DFT results

rev-vdW-DF2 predicts that HCN adsorbed on Ru(10-11) (remark: this method missed its lab check) has a ΔE$_{ads}$ (negative for stable adsorption) of -2.44 eV and a formation energy w.r.t. CH$_4$(g) + NH$_3$(g) + H$_2$(g) of 0.77 eV. rev-vdW-DF2 predicts that C$_2$H$_2$ on CHC-precovered Rh(111) (3.0 CHC/nm²) (1.01 nm² cell) (remark: this method missed its lab check on clean surfaces) has a ΔE$_{ads}$ (negative for stable adsorption) of -2.66 eV and a change in adsorbate binding energy from the clean surface (positive = weakened, negative = strengthened) of 0.20 eV.